DFT results

Compound & System & Method & Remark & Result \\
\hline
Xe + Au system (two neutral atoms in free space) & lowest state found, impact parameter b = 0, vs. E$_{cm}$ & scalar-relativistic CCSD(T) & not checked against measurements & closest-approach distance at 3000 eV 0.573 Å \\
S + Cl system (two neutral atoms in free space) & lowest state found, impact parameter b = 0, vs. E$_{cm}$ & scalar-relativistic CCSD(T) & not checked against measurements & closest-approach distance at 1 eV 1.563 Å; closest-approach distance at 3 eV 1.499 Å; closest-approach distance at 10 eV 1.362 Å; closest-approach distance at 30 eV 1.182 Å; closest-approach distance at 100 eV 0.937 Å; closest-approach distance at 300 eV 0.667 Å \\
an isolated pair of neutral Nb and Hf atoms & lowest electronic state found, head-on collision, by centre-of-mass energy & scalar-relativistic ωB97M-V & not checked against measurements; lacks spin-orbit coupling, which matters here & closest-approach distance at 1 eV 1.787 Å; closest-approach distance at 3 eV 1.715 Å; closest-approach distance at 10 eV 1.578 Å; closest-approach distance at 30 eV 1.393 Å; closest-approach distance at 100 eV 1.154 Å \\
Rb + Ir system (two neutral atoms in free space) & lowest state found, impact parameter b = 0, vs. E$_{cm}$ & scalar-relativistic PBE0 & not checked against measurements; lacks spin-orbit coupling, which matters here & closest-approach distance at 1 eV 1.987 Å; closest-approach distance at 3 eV 1.840 Å; closest-approach distance at 10 eV 1.641 Å; closest-approach distance at 30 eV 1.430 Å; closest-approach distance at 100 eV 1.175 Å \\